Formula & Symmetry & Case & Method & Remark & Result \\
\hline
HfTaN2 & P-6m2 & - & MS2 & doubtful & mean Fermi velocity 4.917 10⁵ m/s \\
strontium calcium hafnium oxide SrCaHf2O6 & P4/mmm & in the unit cell of SrCaTi2O6 & DFT (LDA) & - & hole mass (harmonic mean over directions) 0.539 m_e \\
Pb4Ti2Sb2O13 & Imm2 & +1.5% biaxial strain in the (100) plane, other dimensions held & DFT (PBE) & - & energy relative to the unstrained cell 4.798 meV/atom; mean in-plane stress, positive in tension 3.873 GPa \\
LiF2H & R-3m & biaxial ε_∥ = +1%, (0001) plane & SCAN & - & volume 8.3 Å³ per atom \\
Pb2SeTe & R-3m & at 2 gigapascals & PET-MAD-S 1.6 (machine-learned potential) & - & lowest optical phonon at the zone centre (negative if imaginary) 53.35 cm⁻¹ \\
h-ScN & P63/mmc & - & DFT (PBEsol) & - & lowest optical phonon at the zone centre (negative if imaginary) 240.3 cm⁻¹ \\
sodium bismuth sulfide NaBiS2 & P4/mmm & - & DFT (r2SCAN) & - & volume 22.8 Å³ per atom \\
Ca2PbZrO6 & Fm-3m & on the lattice of Sr2PbZrO6 & MACE-MPA-0 (machine-learned potential) & without LO-TO splitting & highest zone-center phonon 775 cm⁻¹ \\
zinc gallium aluminum oxide Zn2GaAl3O8 & Cm & biaxial ε_∥ = +1.6%, (100) plane & SCAN & doubtful & hole mass (harmonic mean over directions) 1.542 m_e \\
iron cobalt boride FeCoB & Ima2 & - & DFT (PBEsol) & doubtful & density of states within about 0.2 eV of the Fermi level 0.739 states/eV per atom \\
TiSi2O6 & C222 & biaxially strained by +3% in the (001) plane, cell otherwise fixed & DFT (LDA) & - & energy relative to the unstrained cell 19.19 meV/atom; mean in-plane stress, positive in tension 6.504 GPa \\
In2AlAs3 & I-4m2 & -1.2% biaxial strain in the (110) plane & DFT (r2SCAN) & - & volume 26.1 Å³ per atom \\
Ge2S2TeSe & - & 2D form, ε_biax = -1.6% in plane & DFT (LDA) & - & density of states within about 0.2 eV of the Fermi level 0.333 states/eV per atom; energy relative to the unstrained cell 6.921 meV/atom; mean in-plane stress, positive in tension -1.802 N/m \\
scandium gallium aluminum nitride Sc2GaAl3N6 & Cm & - & PBE0 & - & calculated smallest direct gap 5.055 eV \\
PbBrI & R3m & biaxial ε_∥ = +1.2%, (0001) plane & HSE06@PBE & - & calculated smallest direct gap 3.089 eV \\
Ru5Mo intermetallic & P-3m1 & in the unit cell of Ru5Co & DFT (PBE) & - & density of states within about 0.4 eV of the Fermi level 0.868 states/eV per atom \\